At the r2SCAN with half a core hole level, an O atom (neighbours Ga at 1.88 Å (which has 4 O), In at 2.10 Å (4 O), In at 2.12 Å (5 O); 2.56 Å from the defect) at an O vacancy (charge +2; the missing O was bonded to 3 In; nearest metals In at 2.6 Å, In at 2.6 Å, In at 2.7 Å, In at 3.1 Å and In at 3.5 Å) in amorphous In-Ga-Zn oxide (In:Ga:Zn = 3:1:1) (1 eV broadening, energy scale calibrated to ZnO's measured peak) (remark: not checked against measurements; a learned potential made the glass) shows a σ_peak (O K-edge absorption, 1st of 3 peaks) of 1.00 Mb, a σ_peak (O K-edge, 2nd of 3 peaks) of 0.76 Mb and a σ_peak (O K-edge XAS, peak 3 of 3) of 0.77 Mb. According to r2SCAN+rVV10 on r2SCAN geometries, a single Cu impurity in organosilicate low-k glass (SiCOH) with one methyl group for each three Si (EF = E_CBM − Eg/2) (remark: not checked against measurements; the glass is a bond-switching model) has a ground-state charge state of 1 e. According to RPBE//rev-vdW-DF2, the reaction WO(OH)* → WO* + OH* on Si-terminated tetragonal WSi2(112) (remark: this method puts whole depositions too far uphill) has a reaction energy relative to isolated adsorbed species, without coadsorbate interactions of -0.47 eV. At the r2SCAN+rVV10 level, the etch step (*N)SiF3 + HF(g) + HF(g) → *NH + HF(g) + SiF4(g) (HF breaking the last Si-N back bond, with a second HF as the proton's relay; once the site has reacted with 2 HF) on OH/NH-terminated β-Si3N4(0001) (6.0 OH/nm², 6.0 NH/nm²) (cell area 1.50 nm²) (remark: the product has a lower form; the surface is metastable, as it has a lower form) shows a N–H distance of the newly created bond at the product geometry of 1.01 Å. According to transition-state theory on r2SCAN+rVV10, the reaction [C5H6O2]H* + Hf(NEtMe)4 → [C5H6O2]Hf(NEtMe)3* + HNEtMe (Hf(NEtMe)4 = tetrakis(ethylmethylamido)hafnium) at a full inhibitor layer of acetylacetone (enol) (bound by Hacac → C5H7O2* + ½ H2; 2.5 per nm²) on clean ruthenium (0001) surface (surface cell area 1.57 nm², p = 10 Pa) (remark: not checked against measurements; the top may be a constrained point on the way into the layer; with estimated vibrations) has an activation energy for reaction out of the adsorbed state from the Arrhenius equation at 250 °C of 0.55 eV, a lg(A/s⁻¹) for the forward reaction of the adsorbed reactant, T = 250 °C of 9.7, a log10 k_fwd (k_fwd in s⁻¹, adsorbed reactant) at 250 °C of 4.4, a log kb (base 10, backward reaction, s⁻¹) at 250 °C of 1.8 and a log10 of the probability of reaction per gas-surface collision at 250 °C of -6.0. At the r2SCAN ΔSCF on r2SCAN+rVV10 geometries level, a surface Al atom (bonded to 6 Ni and 4 Al, and to C of the adsorbate; 0.1 Å above the adsorbate-free surface's top heavy atom; one of 2 alike) beside intact adsorbed thiophene on bare NiAl(110) (coverage 1.08 per nm²) (remark: its lab check passed, but had no case like this) shows an Al 2p3/2 binding energy shift relative to the substrate peak of 0.06 eV, an Al 2p3/2 initial-state shift vs. the substrate line of 0.11 eV and a final-state component of the Al 2p3/2 CLS (referenced to the substrate line) of -0.05 eV. At the LDA level, Sc-substituted anatase TiO2 with 4 Sc on the Ti sublattice and 2 vacancies on the O sublattice per 8 f.u. (lowest-energy configuration in the search, zero-stress geometry, symmetry C2/m, a ≤ b along the parent anatase axes, single-domain crystal at constant strain, 0 K) (remark: the same calculation in r2SCAN+rVV10 missed its lab check; the anatase cell is partly reconstructed) shows a c-axis relative permittivity between −1 and +1 MV/cm of 17.1, an induced polarization along c at 1 MV/cm of 1.42 μC/cm2 and an energy stored per unit volume in a 1 MV/cm field parallel to c of 0.71 J/cm³. According to r2SCAN+rVV10, XeF2 adsorbed on the clean Mo(110) surface (coverage 0.89 per nm², reacted: split into Xe (on Mo) and 2 × F (on Mo), 2 Xe-F bonds opened) has a shortest Xe-Mo bond length between adsorbate and surface of 3.21 Å and a shortest F-Mo bond length between adsorbate and surface of 2.13 Å. According to PBE0-D3(BJ)//ωB97X-D3(BJ), the gas-phase dissociative ionization e⁻ + HNEt2 → CH3CHNHCH2CH3 + H⁺ + 2 e⁻ (parent molecule: diethylamine) has an Eth (thermochemical, 0 K) of 17.32 eV. According to r2SCAN, a substitutional C impurity at the O site adjacent to a substitutional F impurity at the O site in β-Ga2O3 (space group #12) (O site (3 × Ga, 1.84–1.94 Å), q = +1) has a q_Bader(Ga) for one atom 2.8 Å from the defect center of 1.94 e, a q_Bader(O) for one atom 2.9 Å from the defect center of -1.15 e, a q_Bader(O) for one atom 3.0 Å from the defect center of -1.30 e, a q_Bader(Ga) for one atom 3.1 Å from the defect center of 1.71 e, a q_Bader(O) for one atom 3.2 Å from the defect center of -1.31 e and a q_Bader(Ga) for one atom 3.3 Å from the defect center of 1.89 e. According to optB88-vdW//rev-vdW-DF2, the H-transfer step from adsorbed HCOO to the Ir(211) surface, HCOO* → CO2* + H* (remark: the same calculation in rev-vdW-DF2 missed its lab check; a much lower path may exist) has a barrier height from the adsorbed reactant to the transition state of 1.16 eV. At the transition-state theory on r2SCAN+rVV10 (no better than guessing on published processes) level, the initial uptake of HfCl4 after the inhibitor acetic acid (100 Pa; a full layer wherever it stays) on clean Cu(111) vs. methylated amorphous SiO2 as a proxy for SiOCH, with Si-CH3 and OH densities of 2.8 and 1.4 nm⁻² (precursor partial pressure 10 Pa) (remark: this method missed its lab check on sticking probabilities; first steps on ideal surfaces, not a film's selectivity; one patch of a glass that a learned potential made; the slab may have a lower form; this approach missed its lab check on selectivity; uptake on Cu(111) is rough) shows a log10 of the relative uptake rate on Cu(111) versus SiOCH at 150 °C of 7.2, a log10 of the relative uptake rate on Cu(111) versus SiOCH at 250 °C of 6.6 and a log10 of the relative uptake rate on Cu(111) versus SiOCH at 350 °C of 6.1. At the r2SCAN+rVV10 with HSE06 band edges level, Bi on S's site in 2H-WS2 (space group P63/mmc) (remark: this method missed its lab check) shows a q_max (stable charge states) of 0.00 e and a lowest value of q among the stable charge states of -1 e. According to r2SCAN+rVV10, monoclinic ZrO2, space group P21/c, doped with gadolinium (6.25% of cation sites) and containing 1.56% compensating oxygen vacancies (polar-phase (111) in-plane lattice, ε∥ = +3%, this phase in its lowest-energy epitaxial orientation, single quasirandom Zr30Gd2O63 supercell) has a Gd effective coordination number of 6.8, a mean bond length at Gd sites of 2.302 Å, a Zr effective coordination number of 6.6, a mean bond length at Zr sites of 2.141 Å, an O effective coordination number of 3.3 and a mean bond length at O sites of 2.145 Å. According to r2SCAN, diamond:B (Fd-3m host, 1.56% B occupancy of the C sites, 2.8×10²¹ dopants per cm³) (regularly spaced neutral dopants, constrained to the pristine r2SCAN cell, no SO coupling) (remark: not checked against measurements) has a hole Fermi energy Ev − EF of the undoped host at equal hole density in the rigid-band approximation of 0.534 eV and an electronic density of states at EF from the undoped band structure, held rigid with the same number of valence band holes of 8.1e+21 per eV per cm³. According to r2SCAN, a Zn atom (neighbours O at 1.89, 1.89 and 1.98 Å; H at 1.70 Å; nearest metal Ga at 3.12 Å; 1.7 Å from the defect) at interstitial H (charge 0; as H on metal; nearest metals Zn at 1.7 Å, Zn at 1.7 Å, Ga at 3.1 Å, Ga at 3.2 Å and Zn at 3.4 Å) in amorphous InGaZnO4 (remark: a learned potential made the glass; the structure isn't a minimum in HSE06; this form is never the stable one in HSE06) has a local s spin magnetization inside the PAW sphere of -0.007 electrons, a spin-up minus spin-down p occupancy of the atom's PAW sphere of 0.012 electrons and a l = 2 spin population in the atom's PAW augmentation sphere of 0.055 electrons.